With r²SCAN, we obtain for amorphous Ni56Si23Mo21 (remark: a learned potential made the glass) a density of 8.27 g/cm³.

Calculations on a-AsSbTe (atomic ratio As:Sb:Te = 8:8:84) with r²SCAN+rVV10 (remark: a learned potential made the glass) yield a density of 5.726 g/cm³, a Young's modulus of 19.317 GPa, a mean coordination of 2.443, a mean bond length of 2.834 Å and a formation energy of 0.101 eV/atom.

With r²SCAN+rVV10, we obtain for amorphous Zr61Hf39 oxide (remark: a learned potential made the glass) a density of 7.03 g/cm³.

Calculations on amorphous Si82Al18 oxide with r²SCAN+rVV10 (remark: a learned potential made the glass) yield a density of 2.28 g/cm³.